Simulation summary

DD-r2SCANH with spin-orbit coupling run on In2Sc4O9 in P-3c1 finished: excess of the least direct gap over the band gap by DD-r2SCANH = 0.00 eV
r2SCAN run on InGa2N3 in Cmc21 finished: volume = 13 Å³ per atom
r2SCAN run on SnNi6Cr in P4/mmm finished: energy of formation = 0.0 eV per atom
r2SCAN run on AlGaFe in Pmmm finished: largest atomic moment = 1.92 μB, magnetisation = 0.00 T, size of the spin polarisation at Fermi level = 0.00 %, lead of parallel spins over the best other order = -83 meV per magnetic atom
r2SCAN run on TiNbAs in Pnma, (112) surface finished: surface energy = 1.8 J/m²
HSE06+D3 run on Zn2PN3 in Cmc21 finished: net moment = 0.0 μB per atom
r2SCAN+rVV10 run on CuGe2As3 in Cc finished: density = 5.53 g/cm³, energy above competing phases = -8 meV/atom, cohesive energy = 3.63 eV/atom, states at Fermi level = 0.03 per eV per atom
r2SCAN run on Li2CaAu3 in P63/mmc finished: shear modulus = 20 GPa, Young's modulus = 53 GPa
r2SCAN run on NiErSi in Pnma finished: volume = 16 Å³ per atom
r2SCAN run on Zn9Co3Sc in C2/m finished: energy of formation = -0.1 eV per atom
r2SCAN+U (on a learned potential's structures, which DFT didn't relax again where its forces were small, with any size correction from that potential's own relaxations) run on AlMnSiO5 in Pnma, ion: Cu, by: interstitial, directions: 1 finished: migration barrier for interstitial Cu along the easiest path = 0.815 eV
r2SCAN run on Ta4GaSe8 in F-43m finished: energy of formation = -0.9 eV per atom